Calculated properties

BaCuSi2P3 in P2_1/m, Pb(Si), sublattice concentration 1/8 / GGA-PBEsol / substitution energy 1.8 eV
Y4Rh3Pt in P4/mmm, Pd substituting for Pt, 1 in 4 / HSE06 (remark: doubtful: it includes the strain energy of another functional's geometry) / substitution energy 0.6 eV
L12 Pd3Sn in Pm-3m, Hf(Pd), sublattice concentration 1/24 / HSE06 (remark: doubtful: it includes the strain energy of another functional's geometry) / substitution energy -0.3 eV
Cu2ZnSnS4 in P-42c, Al(Sn), sublattice concentration 1/4 / optB88-vdW (remark: doubtful: it includes the strain energy of another functional's geometry) / substitution energy -1.9 eV